Within DFT-HSE06, KIrCl₆ in C2/c is found to have a calculated band gap Eg of 1.21 eV.

La₂Pt₃Al₄Ge in P4̄m2 was studied in DFT-r2SCAN, where its Al 3p orbital occupancy per atom equals 2.1, its centroid of the occupied Al 3p PDOS (EF = 0) equals -3.25 eV, its Ge 4s orbital occupancy per atom equals 1.3, its centroid of the occupied Ge 4s PDOS (EF = 0) equals -8.78 eV, its Ge 4p orbital occupancy per atom equals 2.8 and its centroid of the occupied Ge 4p PDOS (EF = 0) equals -3.63 eV.